Simulation summary

Task: estimate the PBEsol on HSE06 geometries result for C on N's site next to a vacancy of N in beta-Si3N4 (P63/m) (charge -1, spin 1/2, on the N site with 3 Si at a mean 1.73 Å and the N site with 3 Si at a mean 1.74 Å, about Cs symmetry, nucleus: Si with 3 N at 1.75 to 1.77 Å, with the most spin).
Answer: ∫(ρ↑ − ρ↓) dV over the atom's Voronoi cell 0.388 electrons

Task: estimate the r²SCAN result for the Hᵢ-Hᵢ complex in fluorite CaF₂ (charge 0, atom: F with 4 Ca at 2.33 to 2.39 Å, 2.0 Å from the defect).
Answer: ground-state q_Bader(F) -0.84 e and change in F Bader charge relative to the perfect crystal 0.01 e

Task: estimate the RPBE on r2SCAN+rVV10 geometries result for one Na atom on a free-standing 1H-MoS₂ sheet with a MoS3 vacancy complex cut from the top side, three S neighbours of the missing Mo being absent (remark: the same calculation in r2SCAN+rVV10 missed its lab check).
Answer: maximum binding energy over all sites, relative to the free atom (positive = bound) 2.05 eV, energy at the top of the pass-through barrier, relative to the atom far from the sheet -0.32 eV, energy change from an adatom on the pristine sheet to the most stable site -1.18 eV and relative energy of the pass-through transition state (zero: adatom on pristine sheet) 0.55 eV

Q: What does r²SCAN give for diffusion of the Si vacancy along the (131) twin boundary in C54 TiSi2 (a, b, c in order of increasing length) (remark: not checked against measurements)?
A: The [101̄] migration barrier is 1.13 eV, the migration barrier in the plane, perpendicular to [101̄] is 1.32 eV, the lowest-direction migration energy relative to bulk is 0.74 eV and the migration barrier in the easiest direction minus the bulk's, plus the segregation energy is -0.55 eV.

Q: What does PBEsol give for Y,Ta co-doped antipolar orthorhombic Pbca Hf₀.₅Zr₀.₅O₂ with 6.25% Y and 6.25% Ta on the cation sites (fully relaxed, single Hf₁₄Zr₁₄Y₂Ta₂O₆₄ SQS) (remark: not checked against measurements)?
A: The minimum pseudocubic lattice parameter is 5.017 Å, the middle pseudocubic lattice parameter is 5.069 Å and the largest of the three pseudocubic cell lengths is 5.236 Å.

Task: estimate the r2SCAN+rVV10 result for the reaction O-H* + Si(nPr)Cl3 → O-SiCl3* + C3H8 (first ligand exchange) on hydroxylated (101) surface of α-cristobalite SiO₂, 4.9 OH nm⁻², all single silanols (1.63 nm² simulation cell).
Answer: zero-point energy correction to the activation energy from the adsorbed state -0.12 eV, difference in zero-point energy between the transition state and the separated reactants -0.10 eV, zero-point energy correction to the adsorption energy before reaction 0.02 eV and change in the reaction energy on including ZPE, for separated reactants going to separated products 0.00 eV

Task: estimate the HSE06 on r2SCAN geometries result for the 60 Zn atoms in non-crystalline In-Zn oxide of metal composition In:Zn = 1:5 (quenched structure 2, no defects) (remark: such values missed their lab check; a learned potential made the glass).
Answer: mean absolute ⁶⁷Zn NQCC (C_Q) over all Zn nuclei 19.8 MHz, mean absolute value of C_Q (e²qQ/h) for ⁶⁷Zn in the 47 ZnO4 polyhedra 20.3 MHz and mean absolute value of C_Q (e²qQ/h) for ⁶⁷Zn in the 12 ZnO5 polyhedra 16.0 MHz

Q: What does r2SCAN with HSE06 band edges give for La_Si in Si₂ON₂ (Cmc2₁) (remark: a further charge may be stable; this method missed its lab check)?
A: The most positive stable charge is 0.00 e and the lowest stable charge state q is -3 e.